rev-vdW-DF2 run on bare NiAl(110), ordered monolayer of the thiol C10H5F17S (R-SH → RS* + ½ H2, R = 1H,1H,2H,2H-perfluorodecyl), 2.47 molecules per nm², 2 per cell (remark: this kind of calculation missed its lab check; such tilts were far too large) finished: mean tilt angle θ of the tails relative to the surface normal = 52.5 deg
rev-vdW-DF2 run on unmodified tantalum (110), ordered monolayer of the carboxylic acid C7H5F9O2 (R-COOH → RCOO* + ½ H2, R = 1H,1H,2H,2H-perfluorohexyl), 3.72 molecules per nm², 2 per cell (remark: this kind of calculation missed its lab check; such tilts were far too large; a carboxylate has bent over, and binds through its carbon too) finished: mean tilt angle θ of the tails relative to the surface normal = 21 deg
rev-vdW-DF2 run on unmodified platinum (111), ordered monolayer of the carboxylic acid C12H24O3 (R-COOH → RCOO* + ½ H2, R = 11-hydroxyundecyl), 4.28 molecules per nm², 2 per cell (remark: this kind of calculation missed its lab check; such tilts were far too large) finished: mean tilt angle θ of the tails relative to the surface normal = 44 deg
rev-vdW-DF2 run on clean β-Mo2N-structure W2N(001), tetragonal phase, ordered monolayer of the thiol C8H18S (R-SH → RS* + ½ H2, R = octyl), 3.64 molecules per nm², 2 per cell (remark: this kind of calculation missed its lab check; such tilts were far too large) finished: mean tilt angle θ of the tails relative to the surface normal = 50 deg